First-principles data

CC(CF3)O* dissociation into CF3CO* and C* on Ru(0001); rev-vdW-DF2 (remark: this method missed its lab check); activation barrier from the adsorbed reactant 0.58 eV
wurtzite AlN with Ca on 16.7% of the cation sites and Hf on 16.7% of the cation sites, (0001) film at +2% biaxial strain, one quasi-random Al32Ca8Hf8N48 cell, single domain; GGA-PBEsol (remark: not checked against measurements); piezoelectric constant e33 2.41 C/m²; piezoelectric constant e31 -0.59 C/m²; piezoelectric constant e15 -0.19 C/m²; piezoelectric constant e31,f of a clamped film -2.15 C/m²